Computed values

r2SCAN gives Ba8AgGe2 (space group C2/m) a formation energy from the elements of -0.35 eV atom⁻¹.